First-principles data

NbAs2 (space group C2/m), +1.5% biaxial strain in the (001) plane; DFT-PBEsol; softest optical mode frequency at q = 0 (negative if unstable) 130.3 1/cm
TlCuAgInCl₆ (space group R3); EV93; electron effective mass m* 0.65 m_e
CoGaGe (space group F4̄3m); DFT (LDA); enthalpy of formation -0.26 eV/atom
HfTi₂SiO₈ (space group Cmm2), at 6 GPa; DFT-PBEsol; mean atomic volume 10.0 A^3/atom
Nb₂Ru₄Mo₃ (space group P3̄m1); DFT-PBEsol; softest optical mode frequency at q = 0 (negative if unstable) 73.89 1/cm
K₄Na₃LiS₂Se₂ (space group Fmm2); DFT-PBEsol; static dielectric constant ε0 9.4
Mg₂Cd₂SeS₃ (space group Pmm2); DFT-PBEsol; B0 77 GPa
YTi₃ (space group P6₃/mmc); optPBE-vdW; density of states within about 0.2 eV of the Fermi energy 1.338 states/eV per atom
NaAlPb₂O₆ (space group R3), on the lattice of NaFePb2O6; DFT-r2SCAN; calculated lowest direct bandgap 0.758 eV
HfTa₃C₄ (space group Pm3̄m); DFT-PBEsol; density of states within about 0.2 eV of the Fermi energy 0.279 states/eV per atom
IrAg₂CuAl₄ (space group P3m1), +1.6% uniaxial strain along [11-20], other dimensions held; DFT-HSE06; calculated band gap 0.00 eV
RuAgZn₂ (space group P4/mmm); DFT-r2SCAN; bulk resistivity at room temperature 6.4 μΩ cm